Simulation summary

At the r2SCAN level, a Ga atom (bonded to 4 O; 3.82 Å from the defect) at an O vacancy holding two H (charge +2; as one H on metal and a hydroxyl; the missing O was bonded to 2 Ga and 2 Zn; nearest metals Ga at 1.7 Å, Ga at 2.3 Å, Zn at 2.4 Å, Zn at 2.5 Å and Ga at 3.5 Å) in amorphous oxide of Ga and Zn in the atomic ratio 2:1 (remark: such values missed their lab check; a learned potential made the glass) shows a C_Q(⁷¹Ga) of -12.1 MHz and an EFG asymmetry parameter η of 0.56.

According to r2SCAN+rVV10, the reaction Zn-O + H2 → Zn-H + H-O of one molecule with one Zn-O bond in amorphous InGaZnO4 (at one 1.99 Å bond picked as typical, with the attacked Zn bonded to 4 O, and the leaving O to 3 Zn and 1 In at angles of 107°, 108° and 126° to the bond) (remark: a learned potential made the glass; other bonds change too; reducing the cations instead may be far more favourable) has a zero-point energy correction to the transition-state energy relative to the free gas and the empty glass of 0.10 eV and a ZPE correction to ΔE_rxn (relative to the separated gas molecule and glass) of 0.20 eV.

According to r2SCAN+rVV10, a C atom (in a molecule with no bond to the surface; bonded to H, C and N; C-C 1.37 Å, C-N 1.37 Å) of intact adsorbed imidazole on Si(100)-(2×1), with one OH and one H on each dimer, and every OH on the same side of the row (coverage 0.85 per nm²) (remark: the surface is metastable, as it has a lower form) has a C–H bond length of 1.08 angstrom and a z − z(top heavy atom of the adsorbate-free surface) of 2.7 angstrom.

According to PBEsol, the band of the rock of NH2 bonded to two Hf (2 modes per cell) at the reacting site before the step N-H* + MoO2Cl2 → N-MoO2Cl* + HCl on aminated monoclinic HfO₂(001) with surface densities of 3.8 bridging NH₂/nm² and 3.8 bridging OH/nm² (1.1 nm² cell) (remark: not checked against measurements; rough, from few k-points) has an infrared intensity per cell, sum of the two in-plane polarizations of 54 km/mol.

At the HSE06 on r2SCAN geometries level, an H atom (neighbours Ga at 1.57 Å (which has 3 O); nearest O at 2.39 and 2.70 Å) at an O vacancy holding one H (charge 0; as H on metal; the missing O was bonded to 3 Ga; nearest metals Ga at 1.8 Å, Ga at 2.1 Å, Ga at 2.3 Å, Zn at 2.8 Å and Ga at 3.1 Å) in amorphous indium gallium zinc oxide with an atomic ratio of In:Ga:Zn = 1:4:1 (remark: a learned potential made the glass; this form is never the stable one in HSE06) shows a local s spin magnetization inside the PAW sphere of 0.001 electrons.

According to r2SCAN, the O_As–O_As center in B3 AlAs (charge +2, C2v symmetry) (remark: further local modes may be missing) has an average O–Al bond length (3 bonds) for the second of the defect's two O atoms (64-site supercell, single k-point) of 1.925 angstrom, a mean O–Al distance (one O of the defect pair to 3 Al neighbours, 64-site cell, 1 k-point) of 1.925 angstrom and a total magnetic moment (spin contribution) of 0 μB.

At the r2SCAN+rVV10//rev-vdW-DF2 level, the reaction HfH(cyclo[CCHCHCHCH])(Cp)* → Hf(cyclo[CCHCHCHCH])(Cp)* + H* on Hf/N-terminated HfN(100) (remark: this method puts whole depositions too far uphill) shows a reaction energy with each species adsorbed separately of 0.66 eV.

At the harmonic transition-state theory on RPBE//rev-vdW-DF2 level, the reaction SiI3CH3* → CH3* + SiI3* on Si-terminated HfSi(210) (axes b < c < a) (remark: an adsorbate has partly split; it probably has a faster way to split; only an estimate, as no saddle converged) shows a log10(k1/s⁻¹), forward step, T = 200 °C of 3.1, a log10(k1/s⁻¹), forward step, T = 300 °C of 4.9, a log10(k1/s⁻¹), forward step, T = 400 °C of 6.2 and a log₁₀(k_−1/s⁻¹), reverse step, per site with θ = 1 for each reacting adsorbate, T = 300 °C of 7.2.

At the rev-vdW-DF2 with HSE06 band edges level, the point defect Pd_Zn in tetragonal MgSe₂Zn (P-4m2) (an ordered alloy, with the pure elements as reservoirs) (remark: not checked against measurements) shows a defect formation enthalpy with the Fermi energy at midgap of 2.55 eV and a favored charge state for the Fermi level at the gap center of 0.00 e.

According to HISS, the point defect N_C in cubic diamond (C) (net spin 1 μB at charge 0 and 0 μB at charge -1) (remark: from an extrapolated curve; such barriers missed their lab check, and real ones can be far lower) has a classical thermal barrier for electron capture from the 1D configuration-coordinate model, starting charge state 0 of 0.20 eV.

According to r2SCAN+rVV10, the reaction O-ZrCl3* + H2O → O-ZrCl2(OH)* + HCl (co-reactant's ligand exchange; following O-H* + ZrCl4 → O-ZrCl3* + HCl; the grafted Zr is bonded to one O and two OH of the surface) on hydroxyl-terminated hexagonal La₂O₃(0001) with a surface OH density of 10.0 nm⁻² (1.20 nm² cell) (remark: not checked against measurements) has a pre-reaction adsorption energy, negative when bound of -0.97 eV, an E(separated products) − E(separated reactants) of 0.62 eV, an E(adsorbed products) − E(separated reactants), before desorption of 0.00 eV and an energy of desorption of the gaseous product of 0.62 eV.

According to rev-vdW-DF2, CCCHCCC* → CCHCC* + C2* on the Al/Ir-terminated IrAl(110) surface with 15.6 preadsorbed Al atoms/nm² (1.02 nm² cell) (remark: this method missed its lab check on clean surfaces' barriers; the barrier may be too high, as the path starts above the reactants' lowest state) has a ΔΔE_TS (covered − clean, each vs. gas phase) of 0.59 eV.